Computed values

## Mg4Te3S (I-42m)
r2SCAN+rVV10 results
total magnetic moment per atom: 0.0 Bohr magnetons per atom

## tetragonal Zn3CuNi4 (P4/mmm)
r2SCAN meta-GGA results
total magnetic moment per atom: 0.0 Bohr magnetons per atom

## orthorhombic In2MgCu2S5 (C2221)
r2SCAN+rVV10 results
total magnetic moment per atom: 0.0 Bohr magnetons per atom

## orthorhombic WAl20Y11O48 (F222)
r2SCAN meta-GGA results
remark: the magnetic order is undecided
total magnetic moment per atom: 0.0 Bohr magnetons per atom

## WC-type molybdenum phosphide
r2SCAN meta-GGA results
total magnetic moment per atom: 0.0 Bohr magnetons per atom

## monoclinic ZnGeSbAs (Cc)
r2SCAN+rVV10 results
total magnetic moment per atom: 0.0 Bohr magnetons per atom

## cubic Ni3Th3Sb4 (I-43d)
HSE06+D3 results
total magnetic moment per atom: 0.0 Bohr magnetons per atom

## monoclinic Pb3Se2O6I2 (C2/c)
r2SCAN meta-GGA results
total magnetic moment per atom: 0.0 Bohr magnetons per atom

## MgCuAs (Pnma)
r2SCAN meta-GGA results
total magnetic moment per atom: 0.0 Bohr magnetons per atom

## B1 lead(II) telluride
HSEsol results
total magnetic moment per atom: 0.0 Bohr magnetons per atom

## cubic V4Mn3GdO12 (Im-3)
r2SCAN+U results
total magnetic moment per atom: 1.4 Bohr magnetons per atom

## orthorhombic In2Ba4Te2Se5 (Pnma)
r2SCAN+rVV10 results
total magnetic moment per atom: 0.0 Bohr magnetons per atom

## hexagonal TlLu2C (P63/mmc)
r2SCAN meta-GGA results
total magnetic moment per atom: 0.0 Bohr magnetons per atom

## monoclinic Zr3In2Te6 (C2/m)
r2SCAN+rVV10 results
total magnetic moment per atom: 0.0 Bohr magnetons per atom

## hexagonal PdNdP (P63/mmc)
r2SCAN meta-GGA results
remark: 4f moments left out
total magnetic moment per atom: 0.0 Bohr magnetons per atom

## triclinic Al8Ga3ScP12 (P1)
B3LYP results
total magnetic moment per atom: 0.0 Bohr magnetons per atom